First-principles data

Task: estimate the DFT-LDA result for a sheet of Ga4Te2SeS (remark: doubtful: it includes the strain energy of another functional's geometry).
Answer: energy of formation -0.39 eV per atom